First-principles data

oxygen vacancy with incorporated hydrogen near the interface between amorphous HfO$_2$ and the amorphous In$_3$GaZn$_2$O$_8$ beneath it, within non-crystalline In$_3$GaZn$_2$O$_8$, 0.5 Å from interface no. 1 by HSE06 (remark: one site in one model; shallow levels aren't counted; the passivant doesn't stay bonded at the defect) -> energetically favored charge state with the Fermi level at the top of the valence band of amorphous In$_3$GaZn$_2$O$_8$ 3 e, stable charge state at the CBM of amorphous In$_3$GaZn$_2$O$_8$ 1 e
oxygen vacancy with incorporated nitrogen near the interface between amorphous Al$_2$O$_3$ and the amorphous In$_3$GaZn$_2$O$_8$ beneath it, within non-crystalline Al$_2$O$_3$, 0.4 Å from interface no. 2 by r2SCAN (remark: one site in one model; shallow levels aren't counted; includes a wider rearrangement of the stack) -> energetically favored charge state with the Fermi level at the top of the valence band of amorphous In$_3$GaZn$_2$O$_8$ 4 e, stable charge state at the CBM of amorphous In$_3$GaZn$_2$O$_8$ -1 e